First-principles data

With r²SCAN+rVV10, we obtain for the reaction HfCp(NMe2)3 → C11H22HfN3* + H* (by C-H scission; HfCp(NMe2)3 = (cyclopentadienyl)tris(dimethylamido)hafnium) at a full inhibitor layer of 2,2,6,6-tetramethyl-3,5-heptanedione (enol) (bound by Hthd → C11H19O2* + ½ H2; 1.3 per nm²), less one molecule per cell, on clean W(110) surface (A = 1.48 nm² per cell) a Bader charge of the reacting W atom at the transition state of 0.17 e, a Bader charge of the reacting C atom at the transition state of 0.15 e and a Bader charge of the reacting H atom at the transition state of -0.15 e.